Simulation summary

With PBEsol, we obtain for In<sub>6</sub>Ga<sub>4</sub>As<sub>3</sub>P<sub>5</sub>Sb<sub>2</sub> (space group Cm, no. 8) a mixing energy relative to In<sub>3</sub>Ga<sub>2</sub>P<sub>4</sub>Sb and In<sub>3</sub>Ga<sub>2</sub>As<sub>4</sub>Sb in the R3m structure of 5.451 meV per atom.